According to BEEF-vdW + harmonic transition-state theory on rescaled rev-vdW-DF2 geometries and vibrations, diffusion of subsurface C toward the Al/Ru-terminated RuAl(110) surface (1.3 carbon atoms per square nanometer, reaching the best surface site from the best buried site no deeper than 2.15 Å) (remark: not checked against measurements) has a lg(k/s⁻¹) at 200 °C of 7.6, a lg(k/s⁻¹) at 300 °C of 8.6 and a lg(k/s⁻¹) at 400 °C of 9.2.
At the RPBE + harmonic transition-state theory on rescaled rev-vdW-DF2 geometries and vibrations level, outward diffusion of O at the TiN(100) surface (least strongly bound atom of the O adlayer (5.6 nm⁻², 4 per cell), from its lowest-energy site within 2.15 Å below the surface to its lowest-energy adsorption site, other adatoms remaining on the surface) (remark: not checked against measurements; a host atom moved far off its site; a lower route may have been missed) shows a lg(k/s⁻¹) at 200 °C of 11.3, a lg(k/s⁻¹) at 300 °C of 11.5 and a lg(k/s⁻¹) at 400 °C of 11.7.
At the RPBE + harmonic transition-state theory on rescaled rev-vdW-DF2 geometries and vibrations level, inward diffusion of F at the Rh(100) surface (1.7 F atoms/nm², from its most stable site on the surface to that 2.15 to 4.3 Å deep) (remark: not checked against measurements; the saddle leads to a state with a displaced host atom) shows a lg(k/s⁻¹) at 200 °C of -44.5, a lg(k/s⁻¹) at 300 °C of -34.6 and a lg(k/s⁻¹) at 400 °C of -27.7.
According to transition-state theory on r2SCAN+rVV10, the reaction Hf-N + H2 → Hf-H + H-N of one molecule with one Hf-N bond in glassy Hf2Si2O5N2 (for one representative 2.46 Å Hf–N bond, attacked Hf coordinated by 5 O and 3 N, leaving N by 1 Si and 3 Hf, at 94°, 94° and 127° to the breaking bond) (remark: not checked against measurements; a learned potential made the glass; may be several orders of magnitude too high; the search is unsure in glasses with a metal; rough, as the saddle's unstable mode wasn't resolved; a higher saddle may lie on the way; no tunnelling or back reaction) has a log10 of the rate constant in s⁻¹ from the pre-reaction complex at 25 °C of -5.5 and a base-10 logarithm of the per-bond reaction rate in s⁻¹ under equilibrium with the gas phase (p = 1 bar, T = 25 °C) of -30.6.
According to r2SCAN+rVV10 + harmonic transition-state theory on rescaled rev-vdW-DF2 geometries and vibrations, near-surface diffusion of atomic O into the Ru(0001) slab (initial state: most stable subsurface site down to 2.15 Å, final state: most stable site 2.15–4.3 Å deep, moving atom: the most weakly adsorbed of 9 O per cell (15.7 nm⁻²), others remain adsorbed) (remark: not checked against measurements) has a lg(k/s⁻¹) at 200 °C of -5.5, a lg(k/s⁻¹) at 300 °C of -2.2 and a lg(k/s⁻¹) at 400 °C of 0.1.
According to transition-state theory on r2SCAN+rVV10, the reaction Mg-O + NH3 → Mg-NH2 + H-O of one molecule with one Mg-O bond in glassy CaMgSi2O6 (representative site with a 1.96 Å Mg–O bond, target Mg bound to 4 O, leaving O bound to 1 Si, 1 Mg and 1 Ca inclined at 104° and 127° to the bond) (remark: not checked against measurements; a learned potential made the glass; other bonds change too; the search is unsure in glasses with a metal; includes the molecule's move from another atom, where it may react more easily; the attacked bond doesn't fully break; no tunnelling or back reaction) has a log10 of the rate constant in s⁻¹ from the pre-reaction complex at 400 °C of 0.7 and a log10 of the rate constant in s⁻¹ from the pre-reaction complex at 900 °C of 6.0.
At the transition-state theory on r2SCAN+rVV10 level, the reaction P=O + H2 → P(H)-OH of one molecule with one P=O bond in BPSG (Si28B6P4O75 model, Si:B:P = 14:3:2) (at one 1.46 Å bond picked as typical, with the attacked P bonded to 4 O, and the double bond's O to 1 P) (remark: not checked against measurements; the glass is a bond-switching model; may be several orders of magnitude too high; no tunnelling or back reaction) shows a log10 of the rate constant in s⁻¹ from the pre-reaction complex at 25 °C of -26.6 and a base-10 logarithm of the per-bond reaction rate in s⁻¹ under equilibrium with the gas phase (p = 1 bar, T = 25 °C) of -30.3.
According to BEEF-vdW + harmonic transition-state theory on rescaled rev-vdW-DF2 geometries and vibrations, inward migration of H at the mixed Si/Ti-terminated (131) surface of C54-TiSi2 (axes a < b < c, 1.4 H atoms/nm², from its most stable site up to 2.15 Å deep to that 2.15 to 4.3 Å deep, no tunneling) (remark: not checked against measurements) has a lg(k/s⁻¹) at 200 °C of 9.7, a lg(k/s⁻¹) at 300 °C of 10.3 and a lg(k/s⁻¹) at 400 °C of 10.8.